Simulation summary

gas-phase oxidative addition Pt(CH3)2(cod) + H2S → PtH(CH3)2(cod)(SH), cod: 1,5-cyclooctadiene
functional: ωB97X-D3(BJ)
remark: the path may end in a higher isomer of the product
S–H distance in the product (broken bond): 4.00 angstrom
Mayer bond order of the broken S-H bond in the product: 0.12
length of the newly formed Pt–S bond in the product: 2.44 angstrom
Pt-S Mayer BO (bond formed, product): 0.75
length of the newly formed Pt–H bond in the product: 1.57 angstrom
Pt-H Mayer BO (bond formed, product): 0.76